Calculated properties

trigonal C2 N4 Ti9 [P-3c1] by r2SCAN → real part of the dielectric function at 633 nm 2.3, imaginary permittivity ε″ at 633 nm 19
trigonal Ba2 Ga6 Ir1 [P-3m1] by r2SCAN → real part of the dielectric function at 633 nm -8.0, imaginary permittivity ε″ at 633 nm 18
TiNb2C3 [C2/m] by r2SCAN → real part of the dielectric function at 633 nm 2.7, imaginary permittivity ε″ at 633 nm 9.8
cubic Ag1 Ca1 Ge1 La1 [F-43m] by r2SCAN → real part of the dielectric function at 633 nm 6.5, imaginary permittivity ε″ at 633 nm 15
Sc4Pd2Pt3 [C2/m] by r2SCAN → real part of the dielectric function at 633 nm -0.88, imaginary permittivity ε″ at 633 nm 12
TaFe2B2 [I4/mmm] by r2SCAN → real part of the dielectric function at 633 nm 0.25, imaginary permittivity ε″ at 633 nm 22
NiRhTe4 [P2/m] by r²SCAN+rVV10 → real part of the dielectric function at 633 nm -5.6, imaginary permittivity ε″ at 633 nm 24
orthorhombic Ga2 Sc1 Y1 [Amm2] by r2SCAN → real part of the dielectric function at 633 nm -0.22, imaginary permittivity ε″ at 633 nm 17
tetragonal Hf1 Mo1 Zr1 [I4mm] by r2SCAN → real part of the dielectric function at 633 nm 3.0, imaginary permittivity ε″ at 633 nm 17
TaFe4Pd [F-43m] by r2SCAN → real part of the dielectric function at 633 nm -1.2, imaginary permittivity ε″ at 633 nm 26
Nb2RuB2 [Immm] by r2SCAN → real part of the dielectric function at 633 nm 1.1, imaginary permittivity ε″ at 633 nm 21
orthorhombic Fe4 Ni1 Pt1 [Pmmm] by r2SCAN → real part of the dielectric function at 633 nm -2.6, imaginary permittivity ε″ at 633 nm 23
tetragonal Hf3 Nb1 Ru2 [P4/mmm] by r2SCAN → real part of the dielectric function at 633 nm -0.20, imaginary permittivity ε″ at 633 nm 25
tetragonal Ag1 In5 [P4/mmm] by r2SCAN → real part of the dielectric function at 633 nm -38, imaginary permittivity ε″ at 633 nm 15
tetragonal Ga7 Pt1 Sr2 [P-4m2] by r2SCAN → real part of the dielectric function at 633 nm -0.29, imaginary permittivity ε″ at 633 nm 29
orthorhombic Cu2 Ni1 Ta1 [Pmmn] by r2SCAN → real part of the dielectric function at 633 nm 6.0, imaginary permittivity ε″ at 633 nm 22
monoclinic Se2 Ta3 Te4 [C2/m] by r²SCAN+rVV10 → real part of the dielectric function at 633 nm 4.0, imaginary permittivity ε″ at 633 nm 12
rhombohedral Ca1 Ni1 Si2 [R-3m] by r2SCAN → real part of the dielectric function at 633 nm 0.52, imaginary permittivity ε″ at 633 nm 11
orthorhombic Ge2 Y3 Zn3 [Cmcm] by r2SCAN → real part of the dielectric function at 633 nm 4.5, imaginary permittivity ε″ at 633 nm 18
hexagonal C1 Mg1 Sc2 [P6_3/mmc] by r2SCAN → real part of the dielectric function at 633 nm -0.02, imaginary permittivity ε″ at 633 nm 10
Nb5Mo [Cmmm] by r2SCAN → real part of the dielectric function at 633 nm -2.8, imaginary permittivity ε″ at 633 nm 23
tetragonal Co2 Rh1 Zr3 [P4/mmm] by r2SCAN → real part of the dielectric function at 633 nm 4.0, imaginary permittivity ε″ at 633 nm 17
orthorhombic Ca1 Pt1 Zn3 [Cmcm] by r2SCAN → real part of the dielectric function at 633 nm -19, imaginary permittivity ε″ at 633 nm 16
tetragonal Cu1 In1 Zr2 [I4/mmm] by r2SCAN → real part of the dielectric function at 633 nm 0.34, imaginary permittivity ε″ at 633 nm 16